La2Pt9Zn in #65 by DFT (r2SCAN) -> calculated band gap 0.00 eV
Rb2BeGeBr6 in #146 by hybrid DFT (HSE06) -> calculated band gap 3.72 eV
Ca2GeB2O7 in P-421m by hybrid DFT (HSE06) -> calculated band gap 6.45 eV
Ag2GeSe2S in #36 by hybrid DFT (HSE06) -> calculated band gap 1.07 eV